Ca2Au2Ga3Al (Cm), uniaxial [100] strain of +2.4% by MACE-MPA-0 (machine-learned potential) → strain energy per atom 3.104 meV per atom, uniaxial stress (tension positive) 2.011 GPa
Pb4Sn3S6Se (Cm), uniaxial [010] strain of -2% by GGA-PBEsol → strain energy per atom 2.065 meV per atom, uniaxial stress (tension positive) -1.248 GPa
CdHgSTe (P3m1), +1% isotropic strain within the (11-20) plane by r²SCAN → strain energy per atom 1.103 meV per atom, mean biaxial stress (tension positive) 0.675 GPa
87R-SiC (R3m), +1.5% uniaxial strain along [1-100] by r²SCAN → strain energy per atom 3.546 meV per atom, uniaxial stress (tension positive) 7.309 GPa
CuIn2Bi (R3m), +1.2% isotropic strain within the (0001) plane by r²SCAN (remark: doubtful) → strain energy per atom 1.884 meV per atom
Rb2SrCaAsP (Pm), uniaxial [100] strain of +3% by GGA-PBEsol → strain energy per atom 2.424 meV per atom, uniaxial stress (tension positive) 0.760 GPa
Sn4Si9C (Cm), uniaxial [001] strain of +1.6% by BEEF-vdW → strain energy per atom 2.387 meV per atom, uniaxial stress (tension positive) 2.175 GPa
K2PdHg2Cl8 (C2/m), +3% isotropic strain within the (100) plane by CHGNet 0.3.0+D3(BJ) (machine-learned potential) (remark: doubtful: it relaxed to a cell whose proportions differ from the given one's by over 8%) → strain energy per atom 2.320 meV per atom, mean biaxial stress (tension positive) 0.410 GPa
scrutinyite (lead dioxide), uniaxial [001] strain of -0.8% by PET-OMAD-S (machine-learned potential) → strain energy per atom 0.325 meV per atom, uniaxial stress (tension positive) -0.947 GPa
Zr4Ir2Co (R-3m), -1% isotropic strain within the (0001) plane by PET-OMat-S (machine-learned potential) → strain energy per atom 1.710 meV per atom, mean biaxial stress (tension positive) -1.414 GPa
LiAgAlInS4 (I-4), +1.5% [001]/[100] shear strain by r²SCAN → strain energy per atom 0.438 meV per atom, shearing stress (τ) 0.426 GPa
LaAg3Sb2 (P-3m1), +2.25% shear strain between [1-100] and [11-20] by vdW-DF2 → strain energy per atom 1.181 meV per atom, shearing stress (τ) 0.591 GPa
molybdenum diselenide (C2/m), +2.25% (100) biaxial strain, out-of-plane dimension fixed by vdW-DF2 → strain energy per atom 11.46 meV per atom, mean biaxial stress (tension positive) 3.421 GPa
LuNi3Si2 (P6/mmm), +1% isotropic strain within the (0001) plane by PET-OMAD-S (machine-learned potential) → strain energy per atom 1.956 meV per atom, mean biaxial stress (tension positive) 2.302 GPa
Sc2AsSb (R-3m), +1.5% biaxial strain in the (10-10) plane, other dimensions held by PET-OMAD-S (machine-learned potential) → strain energy per atom 5.186 meV per atom, mean biaxial stress (tension positive) 2.447 GPa
In3AlP2Sb2 (P3m1), +0.5% isotropic strain within the (10-10) plane by LAK → strain energy per atom 0.252 meV per atom, mean biaxial stress (tension positive) 0.449 GPa
Ni2Au3CuSn6 (P-31m), -0.5% isotropic strain within the (0001) plane by MACE-MPA-0 (machine-learned potential) → strain energy per atom 0.465 meV per atom, mean biaxial stress (tension positive) -0.723 GPa
Hf3ZrPd4Ge4 (Pm), +1% biaxial strain in the (001) plane by PET-OMat-S (machine-learned potential) → strain energy per atom 2.688 meV per atom, mean biaxial stress (tension positive) 2.470 GPa
Ba3SrGe2O6 (P-3m1), -2% isotropic strain within the (10-10) plane by PET-OMat-S (machine-learned potential) → strain energy per atom 1.649 meV per atom, mean biaxial stress (tension positive) -1.399 GPa
HfZr3S3Se5 (Cm), +1.5% [010]/[100] shear strain by SevenNet-0+D3(BJ) (machine-learned potential) → strain energy per atom 0.140 meV per atom, shearing stress (τ) 0.126 GPa
SrCa3Cu4 (P3m1), uniaxial [1-100] strain of -1% by PET-OMAD-S (machine-learned potential) → strain energy per atom 0.428 meV per atom, uniaxial stress (tension positive) -0.508 GPa
In5P3Sb2 (Imm2), +1.5% isotropic strain within the (001) plane by GAM → strain energy per atom 2.821 meV per atom, mean biaxial stress (tension positive) 0.990 GPa
Pd8Te (I4/mmm), uniaxial [110] strain of +0.75% by GFN1-xTB (tight binding) → strain energy per atom 0.028 meV per atom, uniaxial stress (tension positive) 0.109 GPa
HfAuZn4 (P6/mmm), -0.8% uniaxial strain along [0001] by MACE-MPA-0 (machine-learned potential) → strain energy per atom 0.374 meV per atom, uniaxial stress (tension positive) -0.929 GPa
CuHg2InS4 (Cm), -1.2% biaxial strain in the (100) plane by N12 → strain energy per atom 2.499 meV per atom, mean biaxial stress (tension positive) -1.242 GPa
Rb2Pt3S4 (Fmmm), -2% biaxial strain in the (001) plane by MACE-MPA-0 (machine-learned potential) (remark: doubtful: it relaxed to a cell whose proportions differ from the given one's by over 8%) → strain energy per atom 5.981 meV per atom, mean biaxial stress (tension positive) -1.926 GPa
Sc4ZrAg (P4/mmm), +2.4% isotropic strain within the (001) plane by MACE-MPA-0 (machine-learned potential) → strain energy per atom 5.097 meV per atom, mean biaxial stress (tension positive) 1.455 GPa
Pb2STe (R3m), +0.5% isotropic strain within the (0001) plane by r²SCAN → strain energy per atom 0.326 meV per atom, mean biaxial stress (tension positive) 0.356 GPa
CuAuSn8 (C222), +1.6% biaxial strain in the (010) plane, other dimensions held by GGA-PBEsol → strain energy per atom 4.538 meV per atom, mean biaxial stress (tension positive) 2.106 GPa
MoCr5AlGa (Pmm2), +2.4% biaxial strain in the (001) plane by PET-MAD-S 1.6 (machine-learned potential) → strain energy per atom 17.56 meV per atom, mean biaxial stress (tension positive) 9.120 GPa
NbCr3C4 (Pm-3m), -3% isotropic strain within the (001) plane by SCAN+rVV10 (remark: doubtful) → strain energy per atom 33.81 meV per atom, mean biaxial stress (tension positive) -20.37 GPa
RhAuCu4 (Pmmm), -1.5% isotropic strain within the (001) plane by PET-OMAD-S (machine-learned potential) → strain energy per atom 3.349 meV per atom, mean biaxial stress (tension positive) -2.862 GPa